We ran RPBE//rev-vdW-DF2 on Ta overlayer of adatoms on Si-terminated TaSi2(10-12) (in-plane cell area 1.53 nm²) (remark: not checked against measurements; the surface itself rearranges; may be far too high, as forms that rebuild the surface were set aside) and found that its mean formation energy per adsorbate under Ta-rich conditions (μ_Ta of the bulk solid) at 17.0 nm⁻² is 0.31 eV and its mean formation energy per adsorbate under Ta-rich conditions (μ_Ta of the bulk solid) at 17.7 nm⁻² is 0.34 eV.

We ran a collision-limit estimate on ωB97M-V//PBE0-D3(BJ) on the gas-phase reaction SiH3(NHiPr) → SiH3 + NHiPr (remark: not checked against measurements) and found that its upper-bound log10 k(p→∞) at 200 °C, with k in s⁻¹ is -26.1, its upper-bound log10 k(p→∞) at 300 °C, with k in s⁻¹ is -18.2 and its upper-bound log10 k(p→∞) at 400 °C, with k in s⁻¹ is -12.7.